| crystal | space group | theory | formation energy [eV/atom] |
|---|---|---|---|
| Li2SiN2 | P42/nmc | DFT-r2SCAN | -0.89 |
| intermetallic LaNiIn4 | No. 63 | DFT-r2SCAN | -0.49 |
| Sn2P2O7 | No. 109 | DFT-r2SCAN | -2.00 |
| TlVWO6 (thallium vanadium tungsten oxide) | No. 46 | DFT-r2SCAN | -2.20 |